When the reaction C8H11O3Si* + H2O → C8H12O3Si + OH* at a full inhibitor layer of trimethoxy(phenyl)silane (bound by SiPh(OMe)3 + H* → SiC8H11O2* + CH4O; 2.5 per nm²) on a-HfO2 (6.7 OH/nm²) (1.19 nm² cell) is calculated with ωB97M-V//r²SCAN+rVV10 (remark: r2SCAN+rVV10 missed its lab check on layers' densities and losses; one patch of a glass that a learned potential made), the E(adsorbed products) − E(separated reactants) is 0.39 eV, the overall energy change of reaction from isolated reactants to isolated products is 1.26 eV and the energy required to desorb the gaseous product is 0.87 eV.